r2SCAN meta-GGA predicts that the B<sub>P</sub> defect in ordered In<sub>0.5</sub>Al<sub>0.5</sub>P in P-4m2, tetragonal (remark: the spin is unsure) has a number of unpaired electrons in the -1 charge state of 1, a number of unpaired electrons in the -2 charge state of 0.0 and a B local moment for q = -1 (PAW sphere) of 0.19 μB. r2SCAN meta-GGA predicts that Au on Ga's site in GaAl3P4 in P-43m (an ordered alloy) (remark: the spin is unsure) has a number of unpaired electrons in the -1 charge state of 1, a number of unpaired electrons in the -2 charge state of 0.0 and an Au local moment for q = -1 (PAW sphere) of 0.19 μB. r2SCAN meta-GGA gives the K<sub>Ge</sub> defect in zinc-blende Ge<sub>0.5</sub>Si<sub>0.5</sub> a number of unpaired electrons in the +1 charge state of 0.0, a number of unpaired electrons in the 0 charge state of 1, a number of unpaired electrons in the -1 charge state of 0.0 and a K local moment for q = 0 (PAW sphere) of 0.01 μB. r2SCAN meta-GGA predicts that Mn on Sc's site in ScAl7N8 in Cm (an ordered alloy) has a number of unpaired electrons in the +2 charge state of 2, a number of unpaired electrons in the +1 charge state of 3, a number of unpaired electrons in the 0 charge state of 4, a number of unpaired electrons in the -1 charge state of 5, a Mn local moment for q = +2 (PAW sphere) of 1.97 μB and a Mn local moment for q = +1 (PAW sphere) of 2.77 μB.